Calculated properties

PBE run on LaYScAlO6 [#146], +1.6% biaxial strain in the (10-10) plane finished: energy relative to the unstrained structure = 4.834 meV atom⁻¹, average of the two in-plane principal stresses (tension taken as positive) = 4.151 GPa